Calculated properties

PBEsol gives YScCS in No. 160 a K$_{0}$ of 120 GPa.